SbAsO3, neutral arsenic-on-antimony antisite in a sheet, 30-atom supercell; DFT (LDA); theoretical max. energy gap near EF: 4.034 eV; theoretical gap between the highest occupied and lowest unoccupied levels: 4.034 eV
Hg4ZnSeTe4 in I-4, tetragonal; HSE12s; theoretical max. energy gap near EF: 0.410 eV; theoretical gap between the highest occupied and lowest unoccupied levels: 0.410 eV